Calculated properties

| crystal | symmetry | case | method | volume [Å³/atom] |
|---|---|---|---|---|
| monoclinic Sn<sub>2</sub>GeSi<sub>3</sub>N<sub>8</sub> | Pm, #6 | -2.4% uniaxial deformation along [001] | SevenNet-0 (machine-learned potential) | 12.6 |